DFT results

Crystal & Space group & Method & Remark & Hole mass (harmonic mean over directions) [m_e] \\
\hline
PbScPBr2 & P-6m2, no. 187 & GLLB-SC & doubtful & 1.329 \\